DFT results

Task: estimate the PBEsol on HSE06 geometries result for Au_{Zn} in wurtzite ZnO (P63mc, #186) (charge +2, spin 1/2, about Cs symmetry, nucleus: Au with 5 O at 2.01 to 2.31 Å, part of the defect, 2.31 Å from the atom with the most spin) (remark: transition-metal guests' couplings missed their lab check; the orbital term is left out, and may be large).
Answer: isotropic ¹⁹⁷Au hyperfine coupling a 15.3 MHz and axial ¹⁹⁷Au hyperfine coupling b (A∥ = a + 2b) 7.02 MHz

Q: What does DD-PBE0 on HSE06 geometries give for an Au_{Si}-H_{i} pair in c-Si (charge 0, spin 1, about Cs symmetry, nucleus: Au with 1 H at 1.71 Å and 4 Si at 2.36 to 2.55 Å, part of the defect and with the most spin) (remark: transition-metal guests' couplings missed their lab check; the ground state is unsure; the orbital term is left out, and may be large)?
A: The isotropic ¹⁹⁷Au hyperfine coupling a is -23.0 MHz and the axial ¹⁹⁷Au hyperfine coupling b (A∥ = a + 2b) is -8.18 MHz.

Task: estimate the PBEsol on HSE06 geometries result for Au_{Ga} in InGaZnO4 (P2/m, #10) (Ga and Zn ordered in rows, charge +1, spin 1/2, about Cs symmetry, nucleus: Au with 5 O at 1.98 to 2.24 Å, part of the defect, 2.24 Å from the atom with the most spin) (remark: transition-metal guests' couplings missed their lab check; the orbital term is left out, and may be large).
Answer: isotropic ¹⁹⁷Au hyperfine coupling a 33.1 MHz and axial ¹⁹⁷Au hyperfine coupling b (A∥ = a + 2b) 11.6 MHz

Q: What does r2SCAN on HSE06 geometries give for Au_{i} in alpha-quartz SiO2 (charge 0, spin 1/2, about C1 symmetry, nucleus: Au with 4 O at 2.33 to 2.65 Å and 1 Si at 2.42 Å, part of the defect and with the most spin) (remark: transition-metal guests' couplings missed their lab check; this charge is never the stable one)?
A: The isotropic ¹⁹⁷Au hyperfine coupling a is 2395 MHz and the axial ¹⁹⁷Au hyperfine coupling b (A∥ = a + 2b) is 1.72 MHz.